transition-state theory on HSE06-D3(BJ)//r2SCAN+rVV10 predicts that the reaction N-H* + MoCp2H2 → N-MoH(C5H5)2* + H2 (MoCp2H2 = bis(cyclopentadienyl)dihydridomolybdenum) at a full inhibitor layer of acetic acid (bound by AcOH + NH2* → C2H3O2* + NH3; 4.3 per nm²) on amorphous Si3N4 with 4.3 NH2 and 4.3 NH per nm² (1.16 nm² cell, gas at 10 Pa) (remark: not checked against measurements; a spectator ligand has slipped on or left its metal; an unconfirmed saddle; its edge-sharing tetrahedra may be unusually reactive; one patch of a glass that a learned potential made; the separated products may be too high; the slab has a lower form; with estimated vibrations) has a log10 of the net rate per site in s⁻¹ at 150 °C, for this reaction in the absence of competing ones of -30.9, a log10 of the net rate per site in s⁻¹ at 250 °C, for this reaction in the absence of competing ones of -25.3 and a log10 of the net rate per site in s⁻¹ at 350 °C, for this reaction in the absence of competing ones of -21.5. transition-state theory on r2SCAN+rVV10 gives the reaction [C4H9S]* + HfCl4 → Cl* + [C4H9S]HfCl3 at a full inhibitor layer of butanethiol (bound by BuSH + NH2* → C4H9S* + NH3; 3.8 per nm²) on monoclinic HfO₂(001) (aminated, bridging NH₂: 3.8 nm⁻², bridging OH: 3.8 nm⁻²) (1.06 nm² cell, gas at 10 Pa) (remark: not checked against measurements; from a constrained structure, not a true saddle; the constraint may raise the top; the slab has a lower form; with estimated vibrations) a log10 A (s⁻¹), reaction from the adsorbed state, 250 °C of 11.8 and a decadic logarithm of the rate coefficient in s⁻¹ for reaction out of the adsorbed state at 250 °C of 2.1. optB88-vdW//r2SCAN+rVV10 gives the reaction C2H5S2* → C2H4S + SH* at a full inhibitor layer of 1,2-ethanedithiol (bound by ethanedithiol → C2H5S2* + ½ H2; 6.1 per nm²) on clean Cu(111) (1.48 nm² cell) (remark: r2SCAN+rVV10 missed its lab check on layers' densities and losses; its electronic state is in doubt) an activation energy Ea of 1.85 eV. HSE06-D3(BJ)//r2SCAN+rVV10 predicts that the reaction Mo(PhEt)(PhEt·H)* + H2 → MoH(PhEt)* + PhEt·H2 on methylated amorphous SiO2 (a model of SiOCH), with 2.8 Si-CH3 and 1.4 OH per nm², carrying the product of O-H* + Mo(PhEt)2 → O-Mo(PhEt)(PhEt·H)* (1.45 nm² cell) (remark: not checked against measurements; a lower path may exist; one patch of a glass that a learned potential made; the precursor's own reaction is doubtful; the slab may have a lower form) has an Ea from the adsorbed state of 0.96 eV and an ETS − E(separated reactants) of 0.87 eV.